{"formula": "cubic diamond (carbon)", "case": "substitutional Hg dopant (Hg_C), charge 0, spin 1, about C2v symmetry, nucleus: C with 3 C at 1.47 to 1.51 Å and 1 Hg at 1.91 Å, 3.14 Å from the atom with the most spin, mean of 2 alike", "xc": "HSE06", "¹³C hyperfine A-tensor eigenvalue closest to zero [MHz]": -1.43, "A(¹³C) principal value (second largest in magnitude) [MHz]": -2.91, "A(¹³C) principal value (largest in magnitude) [MHz]": 21.8, "part of the ¹³C hyperfine constant a_iso due to core-electron spin polarization [MHz]": -10.1}
{"formula": "3C-carborundum", "sg": "F-43m", "case": "substitutional Rh impurity at the Si site (Rh_Si), 3C polytype, charge 0, spin 1/2, about C3v symmetry, nucleus: C with 4 Si at 1.88 to 1.89 Å, 4.76 Å from the atom with the most spin, mean of 3 alike", "xc": "HSE06", "¹³C hyperfine A-tensor eigenvalue closest to zero [MHz]": 10.9, "A(¹³C) principal value (second largest in magnitude) [MHz]": 10.9, "A(¹³C) principal value (largest in magnitude) [MHz]": 15.8, "part of the ¹³C hyperfine constant a_iso due to core-electron spin polarization [MHz]": -1.46}